DFT results

compound, space group, system, method, remark, result
Mg3CuZn2, P4/mmm, -, vdW-DF3-opt2, -, density of states within about 0.2 eV of the Fermi level 0.310 states/eV per atom
Cs3SO4F, "P-43m, no. 215", -, vdW-DF2, -, bulk modulus 33 GPa
YZr2Ni2, "I4/mmm, no. 139", -, HSE06, -, density of states within about 0.2 eV of the Fermi level 0.562 states/eV per atom; shear modulus (Hill average) 42.56 GPa; Young's modulus (Hill average) 112.2 GPa; elastic constant C11 173.3 GPa; elastic constant C12 67.70 GPa; elastic constant C13 81.14 GPa
ordered MgSn0.75Ge0.25N2, "P1, no. 1", -, DD-r2SCANH, -, theoretical band gap 3.18 eV
ordered Mg0.25Hg0.5Zn0.25Se0.25Te0.75, "Cm, no. 8", -, r2SCAN, -, volume 31.5 Å³ per atom
ordered Ta0.5Nb0.5CuSi2, "P4mm, no. 99", -, optPBE-vdW, -, formation energy -0.31 eV per atom
Ge6SSe3Te2, "Pmm2, no. 25", -, SevenNet-0 (machine-learned potential), without LO-TO splitting, highest zone-center phonon frequency 231 cm⁻¹
Ga6P2AsSb3, P3m1, -, r2SCAN+SOC, -, volume 24.9 Å³ per atom
In3AlN3Sb, "P3m1, no. 156", on the lattice of In3AlN3As, HSE06, -, density of states within about 0.2 eV of the Fermi level 0.128 states/eV per atom
Ni2Zn2Ge, "P-3m1, no. 164", -, PBEsol, -, bulk modulus 141 GPa
Au6Sb3Te2Se, "Cm, no. 8", -, mBEEF, -, density of states within about 0.4 eV of the Fermi level 0.400 states/eV per atom
ordered Mg0.5Cd0.5I, "P6_3/mmc, no. 194", -, PBEsol, without LO-TO splitting, highest zone-center phonon frequency 298 cm⁻¹